{"compound": "Na2O6SiTe", "space_group": "R3", "method": "PBEsol", "enthalpy of formation [eV per atom]": -1.9}
{"compound": "Mo4NbPt2Rh", "space_group": "P-4m2", "method": "r²SCAN+SOC", "enthalpy of formation [eV per atom]": -0.2}
{"compound": "C2Zr3", "space_group": "P-3m1", "method": "RPA@r²SCAN", "enthalpy of formation [eV per atom]": -0.8}
{"compound": "Al3In3Y2", "space_group": "Pmmm", "method": "HSE06", "enthalpy of formation [eV per atom]": -0.5}